Calculated properties

* YWN<sub>3</sub> (space group Pmc2<sub>1</sub>), (010) surface plane, 5.9 Å slab: LDA conduction band minimum below the vacuum level 4.18 eV
* Nb4ZnSnC2 (space group P-6m2), neutral Zn-on-Sn antisite, 32-atom cell, from the pure elements: PBEsol (remark: doubtful) ΔE<sub>f</sub> -0.16 eV